First-principles data

According to DFT-r2SCAN, LiHSe (Cc) has a length of lattice vector a of 5.866 angstrom, a unit-cell parameter b of 5.860 angstrom, a cell parameter along the c axis of 6.380 angstrom, a density of 2.638 g cm⁻³, an avg. NN distance rNN of 1.847 angstrom and an avg. distance from Li to its 12 NNs of 2.999 angstrom. According to optPBE-vdW, MgBeGe2As2P2 (C2) has a hole effective mass (harmonic mean over directions) of 0.219 mₑ and an alloy formation enthalpy from the I-4 parent compounds MgBeGe2P4 and MgBeGe2As4 of 5.638 meV atom⁻¹. At the r²SCAN+rVV10 level, hexagonal ZrSiC2 (P63mc, No. 186) shows a hole effective mass (harmonic mean over directions) of 0.287 mₑ. According to DFT-r2SCAN, SrPdSiGe2 (Fmm2) has a volume per atom of 20 A^3/atom.